DFT results

## rutile SnO$_2$ in P4$_2$/mnm, No. 136, Cd$_\text{Sn}$, charge -1, spin 1/2, about C2h symmetry, nucleus: Sn with 6 O at 1.99 to 2.08 Å, 2.04 Å from the atom with the most spin, mean of 2 alike
PBEsol on HSE06 geometries results
remark: the isotropic part lacks core polarization
isotropic ¹¹⁹Sn hyperfine coupling constant A$_{iso}$: 115 MHz
anisotropic part (A∥ − a)/2 of the ¹¹⁹Sn hyperfine interaction: 0.94 MHz